First-principles data

crystal; space group; case; method; remark; result
alpha-quartz silicon(IV) oxide; No. 154; C_O-Li_i complex, charge state -1; r2SCAN; such values missed their lab check; "initial-state Si 2p binding-energy shift from the perfect crystal (one atom 0.7 Å from the defect's centre) -1.65 eV; initial-state O 1s binding-energy shift from the perfect crystal (one atom 1.1 Å from the defect's centre) -0.69 eV; initial-state O 1s binding-energy shift from the perfect crystal (one atom 1.8 Å from the defect's centre, the lower in value of 2 sorts there) -1.33 eV; initial-state O 1s binding-energy shift from the perfect crystal (one atom 1.8 Å from the defect's centre, the higher in value of 2 sorts there) -1.19 eV; initial-state O 1s binding-energy shift from the perfect crystal (one atom 2.7 Å from the defect's centre) -3.59 eV; initial-state O 1s binding-energy shift from the perfect crystal (one atom 3.3 Å from the defect's centre) -1.02 eV"
hydroxylated m-HfO2(-111) with 2.3 terminal and 2.3 bridging OH groups per nm²; -; those unreacted O-H bonds that were held in place (4 per cell) around the step O-H* + SiMe2(NMe2)2 → O-SiMe2(NMe2)* + HNMe2, 1.3 nm² surface cell; finite-field PBEsol; "not checked against measurements; each bond is taken as a local mode"; summed infrared intensity of their stretches (before the step, field normal to the surface) 104 km/mol